Cs₃NpS₄ [Cmmm] by HSE06 → calculated least direct gap 1.48 eV
H₅O₈P₂Rb [C2/c] by r2SCAN → calculated least direct gap 6.49 eV